Simulation summary

Crystal	Symmetry	Case	Theory	Remark	Result
monoclinic ZrO2	P21/c	Ir on Zr's site, net spin 1 μB at charge 0 and 0 μB at charge -1	HISS	such barriers missed their lab check, and real ones can be far lower	E_b,n (classical, CC diagram, q = 0 before capture) 1.37 eV; E_b (Marcus), electron capture, q = 0 1.29 eV
monoclinic HfO2	P21/c	interstitial Ni, net spin 0 μB at charge +2 and 1 μB at charge +1	HSE	a lower electronic state was found; such barriers missed their lab check, and real ones can be far lower	E_b,n (classical, CC diagram, q = +2 before capture) 0.55 eV; E_b (Marcus), electron capture, q = +2 0.51 eV